Formula	Space group	System	Method	Remark	Result
tetragonal Co2Pt	I4/mmm	(1 1 0)-oriented surface, 7.4 Å thick film	HISS	-	density of states within about 0.2 eV of the Fermi level 0.267 states/eV per atom; spin polarisation near the Fermi level -27.10 %; largest spin moment on one atom 2.372 μB
tetragonal IrMo	P4/mmm	-	DFT-r2SCAN	-	density of states within about 0.2 eV of the Fermi level 0.472 states/eV per atom; mean Fermi velocity 7.737 10⁵ m/s
Sr2TaO4	I4/mmm	(100) surface, 10.0 Å film	LDA (VWN)	-	density of states within about 0.2 eV of the Fermi level 0.370 states/eV per atom
IrCo7Ni2	C2/m	(100) surface, 18.7 Å film	DFT (LDA)	-	density of states within about 0.2 eV of the Fermi level 1.367 states/eV per atom; spin polarisation near the Fermi level -48.63 %; largest spin moment on one atom 1.787 μB
tetragonal Cu2V3	I4/mmm	(0 0 1)-oriented surface, 6.9 Å thick film	DFT-PBEsol	-	density of states within about 0.2 eV of the Fermi level 1.276 states/eV per atom
trigonal C3TaVW	P3m1	(11-20)-oriented surface, 4.6 Å thick film	rev-vdW-DF2	-	density of states within about 0.2 eV of the Fermi level 0.608 states/eV per atom
tetragonal Al4CoNiRu2	I4/mmm	(1 0 0)-oriented surface, 4.2 Å thick film	HISS	-	density of states within about 0.2 eV of the Fermi level 0.473 states/eV per atom
hexagonal IrLa	P63/mmc	-	vdW-DF-cx	-	density of states within about 0.2 eV of the Fermi level 0.356 states/eV per atom; mean Fermi velocity 5.076 10⁵ m/s
tetragonal IrNi4	I4/m	(1 0 1)-oriented surface, 9.0 Å thick film	DFT-HSE06	-	density of states within about 0.2 eV of the Fermi level 0.245 states/eV per atom; spin polarisation near the Fermi level -19.42 %; largest spin moment on one atom 1.126 μB
monoclinic CuPtZn3	C2/c	(0 0 1)-oriented surface, 4.3 Å thick film	DFT-PBEsol	doubtful	density of states within about 0.2 eV of the Fermi level 0.383 states/eV per atom
rhombohedral AgSbSn2	R-3m	(11-20)-oriented surface, 8.4 Å thick film	DFT-HSE06	doubtful	density of states within about 0.2 eV of the Fermi level 0.408 states/eV per atom
Mn2Fe	C2/m	(110) surface, 11.7 Å film	DFT-PBEsol	doubtful	density of states within about 0.2 eV of the Fermi level 1.176 states/eV per atom; spin polarisation near the Fermi level 1.98 %; largest spin moment on one atom 3.084 μB
CaRhSn2	-	film with its surfaces parallel to the (001) planes, ≈15-Å-thick layer	DFT-PBEsol	doubtful	density of states within about 0.2 eV of the Fermi level 0.451 states/eV per atom
rocksalt indium monoselenide	-	(0 0 1)-oriented surface, 11.6 Å thick film	HSE12s	-	density of states within about 0.2 eV of the Fermi level 0.364 states/eV per atom
tetragonal Al3MnRh2	P4/mmm	-	BLYP	-	density of states within about 0.2 eV of the Fermi level 0.479 states/eV per atom; spin polarisation near the Fermi level -63.13 %; largest spin moment on one atom 1.665 μB
rhombohedral Au6GeSr	R-3m	(11-20)-oriented surface, 10.3 Å thick film	DFT-r2SCAN	-	density of states within about 0.2 eV of the Fermi level 0.286 states/eV per atom
tetragonal NiPt2Y3	P4/mmm	(1 0 1)-oriented surface, 13.0 Å thick film	SG4	-	density of states within about 0.2 eV of the Fermi level 0.703 states/eV per atom
tetragonal CoRu3Si5W	P4mm	(1 1 0)-oriented surface, 6.2 Å thick film	DFT-r2SCAN	-	density of states within about 0.2 eV of the Fermi level 0.577 states/eV per atom
monoclinic CaN6Zr5	C2/m	(0 1 0)-oriented surface, 14.6 Å thick film	BEEF-vdW	-	density of states within about 0.2 eV of the Fermi level 0.352 states/eV per atom
Ni3Ti-type Pd3Zr	-	(10-11)-oriented surface, 9.7 Å thick film	WC	-	density of states within about 0.2 eV of the Fermi level 0.463 states/eV per atom
rhombohedral CGe3Si3Sn	R3m	(11-20)-oriented surface, 5.7 Å thick film	DFT (LDA)	-	density of states within about 0.2 eV of the Fermi level 0.467 states/eV per atom
SrCd2	-	(110) film, about 11 Å thick	DFT-r2SCAN	-	density of states within about 0.2 eV of the Fermi level 0.684 states/eV per atom
tetragonal Cu5Pd2Rh	I4/mmm	-	DFT-PBEsol	-	density of states within about 0.2 eV of the Fermi level 0.922 states/eV per atom; shear modulus (Hill average) 47.98 GPa; Young's modulus (Hill average) 132.7 GPa; elastic constant C11 235.5 GPa; elastic constant C12 151.8 GPa; elastic constant C13 182.8 GPa
ScHfIr2	P4/mmm	(110) surface, 4.4 Å film	TM	doubtful	density of states within about 0.2 eV of the Fermi level 0.616 states/eV per atom